Computed values

compound  symmetry  method  elastic constant C44 [GPa]  Poisson's ratio (Hill average)  longitudinal speed of sound in a polycrystal [km/s]  transverse speed of sound in a polycrystal [km/s]  elastic Debye temperature [K]
CsSbTeO<sub>6</sub>  P312  MACE-MPA-0 (machine-learned potential)  8.78  0.297  3.946  2.121  264.2